DFT results

| compound | space group | case | method | remark | substitution energy [eV] |
|---|---|---|---|---|---|
| AlF6LiRb2 | P-3m1, #164 | Si_{Al} defect, on 1 of 6 sublattice sites | r²SCAN | doubtful | 5.84 |
| Ag2SiSnTe4 | Fmm2, #42 | Cu_{Sn} defect, on 1 of 4 sublattice sites | LDA | doubtful: it includes the strain energy of another functional's geometry | 0.90 |